First-principles data

r2SCAN+D3(BJ) gives I_S in 2H-TaS2 [P6_3/mmc] (substitution level 1/16) a substitution energy E_sub of 0.37 eV.
r2SCAN+D3(BJ) gives As_S (site 2 of 3) in Pt4S3Se4Te [P1] (substitution level 1/6) a substitution energy E_sub of 0.26 eV.